DFT results

Q: What does r2SCAN+rVV10 give for an m-Hf0.5Zr0.5O2 (011) slab in vacuum (P21/c, 7 cation layers) (Hf and Zr in alternate planes, bare) (remark: not checked against measurements; the k-mesh can miss a band edge)?
A: The electron affinity (E_vac − bulk E_C), higher-E_vac face is 2.46 eV and the bulk-referenced electron affinity (lower-vacuum-level side) is 2.06 eV.

Q: What does one-shot HSE06 on r2SCAN+rVV10 orbitals and geometries give for an m-HfO2 (110) slab in vacuum (P21/c, 8 cation layers) (with 5 H2O taken up on each face per 38 Å² cell) (remark: not checked against measurements; some molecules are loosely bound and turn easily; sensitive to the arrangement of H; the k-mesh can miss a band edge)?
A: The E_ea relative to the bulk conduction-band edge (mean of both sides) is 1.67 eV.